The removal of one surface atom as H2O(g) on initially bare m-ZrO₂(-111) after adsorption of 5.3 HF/nm² (1.33 nm^2 surface supercell) was studied in HSE06//r²SCAN+rVV10 (remark: not checked against measurements; a rebuilt layer, which a real surface needn't reach; an upper bound), where its removal energy (at the easiest site found, with any ligands taken from the surface) equals 1.01 eV.